Computed values

Crystal  System  Theory  Remark  Quadrupole coupling C_Q of ¹⁷O [MHz]  Field-gradient asymmetry η
non-crystalline InGaZnO4 formed by cooling at 270 kelvin per picosecond  O atom (of a hydroxyl; neighbours Ga at 1.90 Å (which has 4 O), In at 2.30 Å (6 O); H at 0.971 Å; 0.97 Å from the defect) at interstitial H (charge -1; as a hydroxyl; nearest metals Ga at 2.4 Å, In at 2.6 Å, In at 2.6 Å, Zn at 3.0 Å and Ga at 3.2 Å)  DFT-r2SCAN  such values missed their lab check; a learned potential made the glass; it may ionize in a larger cell; metals trap two of the electrons, and in HSE06 such forms are almost never as stable as charge +1; includes a lasting rearrangement of the glass  -6.23  0.79